Computed values

An O atom (neighbours Ga at 1.93 Å (which has 4 O), In at 2.10 Å (5 O), Zn at 2.23 Å (4 O), In at 2.28 Å (5 O)) in amorphous InGaZnO4 of low density (5.24 g/cm³) (defect-free, quenched sample 4, 1 eV broadening, energy scale calibrated to ZnO's measured peak) was studied in r2SCAN with a full core hole (remark: not checked against measurements; a learned potential made the glass), where its absolute height of the 1st of 4 peaks in the oxygen K-edge absorption spectrum equals 1.23 Mb, its O K-edge XAS peak cross-section (peak 2 of 4) equals 0.75 Mb, its σ$_{abs}$ at the 3rd of 4 O K-edge peaks equals 0.57 Mb and its maximum cross-section of the 4th of 4 peaks in the O K-edge absorption spectrum equals 0.53 Mb.